Calculated properties

(H3O)CdCl2F (space group P-3m1); r2SCAN+rVV10; shear modulus 10 GPa; Young's modulus 27 GPa
Ca6GeO8 (space group Fm-3m, no. 225); r²SCAN; shear modulus 76 GPa; Young's modulus 186 GPa
Ba6Ti3O10(O2)2 (space group C2/c, no. 15); r2SCAN+rVV10; shear modulus 58 GPa; Young's modulus 147 GPa
KCa7GaSn6Te7O42 (space group P3, no. 143); r2SCAN+rVV10; shear modulus 50 GPa; Young's modulus 130 GPa
Li2GeSe2S (space group Cmc21, no. 36); r2SCAN+rVV10; shear modulus 14 GPa; Young's modulus 37 GPa
Ca3Pd4Pb13 (space group Pmma, no. 51); r²SCAN; shear modulus 15 GPa; Young's modulus 41 GPa
Ta3Au2C2 (space group P63/mmc); r²SCAN; shear modulus 71 GPa; Young's modulus 193 GPa
NiHf6Te8 (space group R-3); r²SCAN; shear modulus 11 GPa; Young's modulus 29 GPa
AgTaMo2S6 (space group Cmc21); r2SCAN+rVV10; shear modulus 27 GPa; Young's modulus 73 GPa
Sc2FeCo5Si2 (space group P4/mbm, no. 127); r²SCAN; shear modulus 93 GPa; Young's modulus 234 GPa
CuAgAl (space group P2/m); r²SCAN; shear modulus 36 GPa; Young's modulus 98 GPa
Zn2AlSbSe2 (space group Imm2, no. 44); r²SCAN; shear modulus 30 GPa; Young's modulus 77 GPa
Cu3Sc2AlO6 (space group R-3c, no. 167); r²SCAN; shear modulus 59 GPa; Young's modulus 157 GPa
Ca8AuB5N10 (space group P4/mmm, no. 123); r²SCAN; shear modulus 31 GPa; Young's modulus 82 GPa
NaHoGe2Te4 (space group Pbam, no. 55); r2SCAN+rVV10; shear modulus 19 GPa; Young's modulus 48 GPa
HgBrCl (space group Pnma); r2SCAN+rVV10; shear modulus 5 GPa; Young's modulus 13 GPa